Calculated properties

We ran r2SCAN on an ordered alloy with Ga on 1 of 16 W sites in W (space group Im-3m) (neutral W15Ga cell of symmetry Pm-3m, in tension along [100], other stresses relaxed) and found that its [010] lateral strain at a longitudinal tensile strain of 15% is -4.8 % and its [010] lateral strain at a longitudinal tensile strain of 17.5% is -5.8 %. We ran DD-PBE0 on r2SCAN+rVV10 geometries on rock-salt MgO with 2 Al on Mg sites and 2 N on O sites in a 16-formula-unit supercell (lowest arrangement found, stress-free, space group Fmmm) (remark: not checked against measurements) and found that its calculated bandgap is 6.43 eV. When ZrCl4 on AlN(10-10) with every top Al capped by one OH and every top N capped by one H (coverage 1.08 × 10¹⁴ cm⁻², molecular state) is calculated with r2SCAN+rVV10 (remark: not checked against measurements; the surface is metastable, as it has a lower form), the adsorption energy (negative if bound) is -2.38 eV. When Zn0.67Mg0.33O in the flat-layer P6_3/mmc-type hexagonal structure (planarity imposed), cation sites 2.08% occupied by Si and 2.08% vacant for charge neutrality (relaxed lattice parameters and positions (zero stress), one Zn30Mg16SiO48 SQS, no configurational averaging) is calculated with r2SCAN (remark: not checked against measurements), the energy referenced to the wurtzite polymorph is 43.7 meV per formula unit. When a short-circuited Al(111)/wurtzite Al0.67Sc0.33N(0001)/Al(111) capacitor (8 cation planes thick, ordered alloy with zigzag chains of the rarer cation, fcc Al strained to fit the film, abrupt single-domain model, polarized from bottom to top, with one N vacancy in the outermost layer at the top interface, one per 55 Å², neutral cell, planes counted from the interface that the polarization points away from) is calculated with r2SCAN+rVV10 (remark: not checked against measurements; an electrode reconstructed), the average cation Bader charge in cation layer 1 is 2.22 e, the average cation Bader charge in cation layer 2 is 2.23 e, the average cation Bader charge in cation layer 3 is 2.22 e, the average cation Bader charge in cation layer 4 is 2.23 e, the average cation Bader charge in cation layer 5 is 2.23 e and the average cation Bader charge in cation layer 6 is 2.23 e. We ran r2SCAN on r2SCAN+rVV10 geometries on a free-standing (112) film of 8 cation layers cut from tetragonal (P42/nmc) ZrO2 (indexed on a 3.6 × 3.6 × 5.2 Å cell, with 1 × (O replaced by 2 Cl) on each face per 37 Å² cell) (remark: not checked against measurements; the bare film is only metastable; it may have no barrier to the lower form; only metastable) and found that its reaction energy relative to the bare film per O replaced by 2 Cl, consuming HCl and releasing H2O (negative if favorable) is -2.601 eV. When a hydroxyl's O at interstitial H (charge +1) in amorphous gallium zinc oxide with an atomic Ga:Zn ratio of 1:1 is calculated with r2SCAN ΔSCF (remark: a learned potential made the glass; without the cell's charged background, about 0.2 eV higher per unit of positive charge; some sites include a lasting rearrangement of the glass), the mean O 1s core-level binding-energy shift over 32 sites (relative to the O mean in the defect-free film) is 1.47 eV, the lowest of 32 site-resolved oxygen 1s binding-energy shifts, with the oxygen mean in the defect-free film taken as zero is 0.77 eV, the highest O 1s core-level shift among 32 sites, relative to the mean O 1s binding energy of the defect-free film is 2.20 eV, the mean O 1s binding energy of the 6 sites bound to 2 Ga minus that of all O atoms in the defect-free film is 1.72 eV, the O 1s XPS binding energy shift from the oxygen average of the defect-free film, mean of the 12 sites coordinated to 1 Ga and 1 Zn is 1.40 eV and the O 1s XPS binding energy shift from the oxygen average of the defect-free film, mean of the 9 sites coordinated to 1 Ga and 2 Zn is 1.31 eV. We ran r2SCAN on r2SCAN+rVV10 geometries on a P-3m1 hexagonal La2O3 (0001) film, free-standing, 6 cation layers (indexed on a 3.9 × 3.9 × 6.1 Å cell, 2×2 cell, bare, doped with 1 Hf for La and 1 N for O per 53 Å² cell, dopants in the second cation layer) (remark: not checked against measurements) and found that its solution energy (taking up monoclinic HfO2 and NH3 and giving off hexagonal La2O3 and H2O) is 3.452 eV per Hf and its change in vacuum-level discontinuity on dopant incorporation (surface near the dopants minus remote surface) is 0.15 eV. When gaseous tBu (name: tert-butyl radical) is calculated with binary-encounter-Bethe (BEB) theory on G0W0 levels//ωB97X-D3(BJ) (remark: not checked against measurements), the total electron impact ionisation cross-section at 8 eV is 0.0827 Å², the total electron impact ionisation cross-section at 10 eV is 0.347 Å², the total electron impact ionisation cross-section at 12 eV is 0.577 Å², the total electron impact ionisation cross-section at 15 eV is 1.56 Å², the total electron impact ionisation cross-section at 20 eV is 4.32 Å² and the total electron impact ionisation cross-section at 30 eV is 8.31 Å². When Ca-doped wurtzite ZnO with Ca on 25% of cation sites ((0001) film, -1% biaxial strain, one Zn36Ca12O48 SQS, lowest-barrier unconstrained switching path found, 48 f.u.) is calculated with HSE06 on r2SCAN+rVV10 geometries (remark: not checked against measurements), the ferroelectric switching barrier is 37.3 meV per formula unit. When Zr impurity in IrSi (space group Pnma) (chemical-potential range limited by precipitation of the pure elements or by vacancies forming spontaneously, without other compounds as competing phases) is calculated with r2SCAN (remark: this method missed its lab check; may not be converged with the cell's size; this route is in doubt), the equilibrium activation energy for diffusion by the Ir vacancy mechanism, relative to its most stable site (Ir-rich limit) is 4.96 eV and the equilibrium Ea for Ir-vacancy-assisted diffusion from the ground-state site, Si-rich is 2.30 eV. We ran r2SCAN on r2SCAN+rVV10 geometries on a surface Cl atom (bonded to Mg of the adsorbate; 0.5 Å above the adsorbate-free surface's top heavy atom) beside reacted MgCp2 (turned into C10H10ClMg (with Cl from the slab, on Cl and Si)) on Si0.5Ge0.5(100)-(2×1) with the dangling bond of every dimer atom saturated by one Cl (at a coverage of 0.82/nm²) (remark: one random arrangement of the alloy; other products may be lower) and found that its Bader effective charge of chlorine in the ground state is -0.80 e and its Bader charge on core-ionised Cl, counting the hole's positive charge is -0.03 e. We ran PBE0-D3(BJ)/SMD//B3LYP-D4 on the aqueous reaction of water with the SnO2 model cluster Sn(OH)F2-OSn(OH)3 that breaks the Sn–O bond (hydrolyzed in pure water, 3 more waters included explicitly) (remark: this method missed its lab check; the metal has fewer neighbors than in many solids, so may react far more easily than its film; the metal may hold too few waters; ωB97M-V's barriers on metals are below measured ones; forms with a further bridge, which can be much lower, were left out) and found that its Gibbs free energy barrier at 25 °C (largest rise from the reactants or any preceding minimum) is 48.3 kJ/mol and its lg(k/s⁻¹) per bond from Eyring theory in pure H2O at 25 °C is 4.3. We ran rev-vdW-DF2 on HCHO(ads) on Ru(0001) (1.9 CH3C5H4/nm² preadsorbed) (supercell area of 1.59 nm²) and found that its adsorbate net charge from Bader charge analysis is -0.64 e, its work-function difference between the surface with and without the adsorbate is 0.01 eV and its top harmonic vibrational frequency of the adsorbed species is 2512 cm^-1. When an In atom (bonded to 5 O; 2.85 Å from the defect) at interstitial H (charge -1; as H on metal; nearest metals In at 1.8 Å, In at 2.1 Å, In at 2.8 Å, In at 2.9 Å and In at 3.5 Å) in amorphous indium gallium oxide with an atomic In:Ga ratio of 3:1 is calculated with r2SCAN (remark: not checked against measurements; a learned potential made the glass; usually not the lowest form at this charge; without the cell's charged background, about 0.2 eV higher per unit of positive charge; with the core hole its sign may differ), the initial-state In 1s core-level shift (CLS) from the mean In binding energy in the defect-free film is 0.25 eV and the In 1s binding energy shift in the initial-state approximation, relative to the same atom without the defect is 0.00 eV. We ran CCSD(T)//ωB97X-D3(BJ) on gaseous Co(CO)2(NO)(PH3) (name: dicarbonyl(nitrosyl)(phosphine)cobalt) (remark: not checked against measurements; a large triples correction) and found that its AIE is 7.68 eV. When the TiAl thermal ALD recipe (substrate: Al-terminated γ-TiAl(110), pulse order: TiBr4, Al(CH3)2Cl, H2) (doses: 10 Pa for 2 s then 100 Pa for 10 s then 100 Pa for 10 s, with 5 s purges) is calculated with a mean-field microkinetic model on RPBE//rev-vdW-DF2 (worse than guessing on published processes) (remark: this model missed its lab check; saturation is unsure, as dense layers rebuild the surface; no growth of TiAl, with solid C favoured; that may be false, as this functional puts deposition too far uphill), the net growth per cycle (GPC) of Al at 300 °C is 0.45 atoms/nm² and the net growth per cycle (GPC) of Ti at 300 °C is 0.00 atoms/nm². We ran PBEsol on a vacancy–molybdenum defect pair (V_Ta–Mo_Ta) in WC-type TaN (lowest-energy structure on the migration pathway) (remark: a rival form or path lies close; not checked against measurements) and found that its relaxation volume is -5.5 Å³. When the reaction MoO2I2* + H* → MoO2I* + HI* on Mo(321) precovered with 10.8 H per nm² (supercell area of 1.11 nm²) is calculated with optB88-vdW//rev-vdW-DF2 (remark: the same calculation in rev-vdW-DF2 missed its lab check on clean surfaces' barriers; the layer rearranges into a higher form than its reference, and a lower one may exist; it may split as it lands; the path's real top is probably higher; only an estimate, as no saddle converged), the reaction barrier referenced to the separately adsorbed reactants is 2.22 eV. We ran RPBE on r2SCAN geometries on dissolved Fe in CoSi2 (space group Fm-3m) (rich limits set by the pure elements or spontaneous vacancies, ignoring other compounds) (remark: not checked against measurements) and found that its Co-rich equilibrium activation enthalpy of interstitial diffusion, with its most stable site as the zero of energy is 2.72 eV and its Si-rich equilibrium activation enthalpy of interstitial diffusion, with its most stable site as the zero of energy is 2.72 eV. We ran r2SCAN+rVV10 on the band of the Si-N stretch of NH2 bonded to Si (mixed with the motion of the slab's own bonds; 6 modes per cell) at the reacting site before the step N-MoF5* + NH3 → N-MoF4(NH2)* + HF (earlier: MoF6 binds at N-H and loses F as HF; one surface proton had also moved) on β-Si3N4(0001) with surface densities of 6.0 nm⁻² for NH2 and 6.0 nm⁻² for NH (1.5 nm² surface cell) (remark: such values missed their lab check in r2SCAN+rVV10; less sure, as it couples to atoms that were held) and found that its harmonic band position averaged over modes with intensities as weights is 870 cm^-1 and its harmonic wavenumber ν̃ of the deuterated analogue (D instead of H) is 826 cm^-1. We ran HSE06 on r2SCAN geometries on an O atom (bonded to 3 In and 1 Ga; to 3 In without the defect; 2.28 Å from the defect) at interstitial H (charge -1; as a hydroxyl; nearest metals In at 2.5 Å, In at 2.5 Å, In at 2.6 Å, In at 2.8 Å and Ga at 3.0 Å) in amorphous In-Ga oxide (In:Ga = 1:1) (remark: such values missed their lab check; a learned potential made the glass; metals trap two of the electrons, and in HSE06 such forms are almost never as stable as charge +1; includes a lasting rearrangement of the glass) and found that its nuclear quadrupole coupling constant C_Q of ¹⁷O is -3.71 MHz. When bulk BAs (F-43m) in which Te substitutes for 6.25% of the As (N_Te = 2.3×10²¹ cm⁻³) (periodically doped with neutral impurities, r2SCAN cell parameters from before doping, excluding SOC) is calculated with TASK on r2SCAN geometries (remark: not checked against measurements), the Fermi energy measured from the bottom of the conduction band in the dopant-free host with as many added electrons and a uniform neutralizing background is 0.468 eV. When AlN (wurtzite), Zn content 16.7% and Si content 16.7% of cation sites ((0001) layer under equibiaxial strain of -3%, one Al32Zn8Si8N48 special quasi-random cell, domain-wall-free polarity inversion through the h-BN-like layered structure) is calculated with r2SCAN (remark: not checked against measurements), the ferroelectric switching barrier is 678.2 meV per formula unit, the ΔE(reversed − initial), same dopant site occupancy is 0.4 meV per formula unit and the spontaneous polarization Ps (half the switched charge along c) is 151.7 μC/cm². When the gas-phase ligand exchange BBr3 + Al(N(CH3)2)3 → BBr2N(CH3)2 + Al(N(CH3)2)2Br is calculated with PBE0-D3(BJ)//ωB97X-D3(BJ) (remark: not checked against measurements), the enthalpy change at 298 K from the separated reactants to the singlet activated complex of step 2 of 2 is -183.2 kJ/mol. We ran HSE06 on a Ga DB (As_2O back-bonded) near Al2O3/GaAs(001) with Ga termination (0.8 Å into the GaAs from interface 1, the upper cation-terminated (001) face of GaAs against Al2O3, total charge 0, reaction: among the atoms of Ga-H + HF, a step that breaks Ga-H, Al-O, Al-O, O-Al and F-H and forms Ga-O, O-Al, O-Al, Al-F, Al-F, Al-O, Al-O and H-H) (remark: one path at one site in one model; a more direct path may be much lower; a doubtful saddle; no saddle lies above both ends; not checked against measurements) and found that its relative energy of the transition structure (zero: neutral passivated defect alone + gaseous HF) is 0.94 eV. When F on O's site in amorphous Ga-Zn oxide (Ga:Zn = 2:1) (at an O site originally bonded to Ga at 1.80 Å, Ga at 1.84 Å, Zn at 2.13 Å) is calculated with HSE06 (relaxed in HSE06) (remark: a learned potential made the glass; not checked against measurements; one site in one model; one of its charges may have a lower form; the ion has left its site, so it's more like an interstitial near a neutral vacancy), the Ec − ε(+1/-1) is -0.15 eV. When Ca on Ga's site next to interstitial Ga in β-Ga2O3 (space group C2/m) (charge +2, on the Ga site with 4 O at 1.84 to 1.87 Å and the Ga site with 6 O at 1.94 to 2.07 Å, atom: Ca with 7 O at 2.05 to 2.59 Å, part of the defect) is calculated with r2SCAN ΔSCF (remark: such values missed their lab check, which had only other elements), the Ca 2p XPS chemical shift vs. Ca on the Ga site (q = -1) is 1.56 eV, the initial-state Ca 2p binding-energy shift with respect to the Ca_Ga defect with charge -1 is 1.73 eV and the final-state contribution to the Ca 2p core-level shift relative to Ca on the Ga site in charge state -1 is -0.17 eV. When a vacancy–aluminum defect pair (V_O–Al_La) in hexagonal La2O3 (charge +1, spin 1/2, on the O site with 6 La at a mean 2.73 Å, about Cs symmetry, nucleus: La with 7 O at 2.35 to 2.77 Å, 3.82 Å from the atom with the most spin, mean of 2 alike) is calculated with HSE06 (remark: the isotropic part lacks core polarization), the isotropic hyperfine constant a_iso of ¹³⁹La is 14.3 MHz and the lanthanum-139 axial hyperfine parameter b (with A∥ = a + 2b) is 0.20 MHz. We ran optB88-vdW//rev-vdW-DF2 on the bond scission of adsorbed CHCHCCHCHCHCCH that gives CHCHCCHCHCHCC* and H* on rhodium (100) (remark: the same calculation in rev-vdW-DF2 missed its lab check) and found that its reaction barrier measured from the adsorbed reactant is 0.91 eV. When thermal ALD of NiSi on Ni/Si-terminated NiSi(111) from NiCp2, then SiH4, then H2 (doses: 10 Pa for 2 s then 100 Pa for 10 s then 100 Pa for 10 s, with 5 s purges) is calculated with a mean-field microkinetic model on rev-vdW-DF2 (worse than guessing on published processes) (remark: this model missed its lab check; the model has no sink for the precursor's carbon, so any that stays limits growth; no growth of NiSi, with solid SiC favoured; that may be false, as this functional puts deposition too far uphill), the net growth per cycle (GPC) of Ni at 200 °C is 0.00 atoms/nm² and the net growth per cycle (GPC) of Si at 200 °C is 0.00 atoms/nm². When a Ga atom (bonded to 5 O at 1.88 to 2.16 Å) in amorphous mixed oxide of indium, gallium and zinc in the atomic proportions 2:1:1 (defect-free, melt-quenched sample 8) is calculated with LAK on r2SCAN geometries (remark: such values missed their lab check; a learned potential made the glass), the gallium-71 quadrupolar coupling C_Q is 11.3 MHz.